DFT results

Crystal & Symmetry & Case & Functional & Result \\
\hline
CdBe2Se3 & Cmc2_1 & temperature: 900, bands: hse06, carriers: electrons, doping: 19 & phonons at Γ and the response to a field (r²SCAN+rVV10) & DC dielectric constant specified in the AMSET settings 8.9; effective polar phonon frequency in energy units 34 meV \\
NdPtGe & I41md & (112) surface & r2SCAN & surface energy σ 1.09 J/m² \\
Ba5Y8Mn4O21 & I4/m & - & r²SCAN+U & shear elastic modulus 61 GPa; modulus of elasticity 156 GPa \\
BiZrO4 & P-1 & - & r2SCAN & enthalpy of formation -2.38 eV/atom \\